Computed values

Ti3Al(10-10)/KCl(100) junction
functional: r²SCAN+rVV10
shortest interfacial contact distance: 2.64 Å
potential step due to the interface dipole: 2.54 eV

Pt(111)/BeO(0001)B junction, coincidence cell 3
functional: r²SCAN+rVV10
shortest interfacial contact distance: 2.39 Å
potential step due to the interface dipole: 2.11 eV

P6422 TaSi2(10-11) on F-43m GaN(110)
functional: r²SCAN+rVV10
shortest interfacial contact distance: 1.74 Å
potential step due to the interface dipole: -0.0710 eV

Zr(0001)/trigonal La2O3(0001) junction
functional: r²SCAN+rVV10
shortest interfacial contact distance: 2.15 Å
potential step due to the interface dipole: 2.24 eV

CoSi2(110)/Ca2GeO4(010) junction
functional: r²SCAN+rVV10
shortest interfacial contact distance: 1.79 Å
potential step due to the interface dipole: 2.44 eV

Y5Si3(10-10)/Ba2HfS4(110) junction
functional: r²SCAN+rVV10
shortest interfacial contact distance: 2.63 Å
potential step due to the interface dipole: -1.04 eV

Ir(111)/rhombohedral LaAlO3(0001) junction, coincidence cell 3
functional: r²SCAN+rVV10
shortest interfacial contact distance: 2.13 Å
potential step due to the interface dipole: 2.11 eV

Re(0001)/MgAl2O4(111) junction
functional: r²SCAN+rVV10
shortest interfacial contact distance: 2.29 Å
potential step due to the interface dipole: 4.05 eV

NiAl(110)/ThOTe(001) junction
functional: r²SCAN+rVV10
shortest interfacial contact distance: 2.51 Å
potential step due to the interface dipole: 0.200 eV

Pm-3m ScPt3(110) on I41/amd CaCrO4(101)
functional: r²SCAN+rVV10
shortest interfacial contact distance: 2.12 Å
potential step due to the interface dipole: 0.271 eV

Sn(110)/Ge4As2Te7(0001) junction
functional: r²SCAN+rVV10
shortest interfacial contact distance: 3.04 Å
potential step due to the interface dipole: 0.0961 eV

C2/m CuAl(10-1) on R-3m RbDyO2(10-14)
functional: r²SCAN+rVV10
shortest interfacial contact distance: 1.81 Å
potential step due to the interface dipole: 3.65 eV